Computed values

* gaseous RuI2(CO), name: carbonyldiiodoruthenium: binary-encounter-Bethe (BEB) theory on G0W0 levels//ωB97X-D3(BJ) (remark: not checked against measurements) total electron-impact ionization cross section at 70 eV 19.4 Å², total electron-impact ionization cross section at 100 eV 18.3 Å², total electron-impact ionization cross section at 200 eV 14.1 Å², total electron-impact ionization cross section at 500 eV 8.10 Å², total electron-impact ionization cross section at 1000 eV 4.88 Å²
* gaseous HfCl3(NEtMe), name: trichloro(ethylmethylamido)hafnium: binary-encounter-Bethe (BEB) theory on G0W0 levels//ωB97X-D3(BJ) (remark: not checked against measurements) total electron-impact ionization cross section at 70 eV 25.2 Å², total electron-impact ionization cross section at 100 eV 24.4 Å², total electron-impact ionization cross section at 200 eV 19.0 Å², total electron-impact ionization cross section at 500 eV 11.0 Å², total electron-impact ionization cross section at 1000 eV 6.65 Å²
* gaseous SeCl(OSiMe3), name: chloro(trimethylsiloxo)selenium: binary-encounter-Bethe (BEB) theory on Hartree-Fock orbitals with an ωB97M-V threshold (remark: not checked against measurements) total electron-impact ionization cross section at 70 eV 19.5 Å², total electron-impact ionization cross section at 100 eV 18.9 Å², total electron-impact ionization cross section at 200 eV 14.8 Å², total electron-impact ionization cross section at 500 eV 8.60 Å², total electron-impact ionization cross section at 1000 eV 5.18 Å²
* gaseous LaCp2H, name: bis(cyclopentadienyl)hydridolanthanum: binary-encounter-Bethe (BEB) theory on Hartree-Fock orbitals with an ωB97M-V threshold (remark: not checked against measurements) total electron-impact ionization cross section at 70 eV 27.7 Å², total electron-impact ionization cross section at 100 eV 26.7 Å², total electron-impact ionization cross section at 200 eV 20.8 Å², total electron-impact ionization cross section at 500 eV 12.1 Å², total electron-impact ionization cross section at 1000 eV 7.27 Å²
* gaseous Ga(NHMe), name: (methylamido)gallium: binary-encounter-Bethe (BEB) theory on G0W0 levels//ωB97X-D3(BJ) (remark: not checked against measurements) total electron-impact ionization cross section at 70 eV 9.37 Å², total electron-impact ionization cross section at 100 eV 9.09 Å², total electron-impact ionization cross section at 200 eV 7.36 Å², total electron-impact ionization cross section at 500 eV 4.53 Å², total electron-impact ionization cross section at 1000 eV 2.85 Å²